Ag4Cu3 (space group I4mm), (1 0 0) surface, 4.2 Å slab by r²SCAN (remark: doubtful) → electron work function 4.16 eV
VWTaC3 (space group P3m1), (11-20) surface, 4.6 Å slab by r²SCAN → electron work function 4.43 eV
CaAuGa, (100) thin film, ≈8-Å-thick layer with the outermost Ca substituted by Sr, indices in the ordered crystal's lattice basis by OFR2 → electron work function 2.48 eV
Ca2VIr3 (space group P6_3/mmc), (10-10) surface, 14.2 Å slab by vdW-DF-cx → electron work function 2.31 eV
MoRh2Al (space group P4/mmm), (110) surface, 7.9 Å film by HSE06 → electron work function 4.66 eV
Ta10Nb3 (space group P-1), (0 1 0) surface, 10.8 Å slab by SG4 → electron work function 3.82 eV
Sr2AgGa (space group Amm2), (010) surface, 4.5 Å film by PBEsol → electron work function 2.34 eV
Ta5Mo (space group P-3m1), (10-10) surface, 8.0 Å film by r²SCAN → electron work function 3.83 eV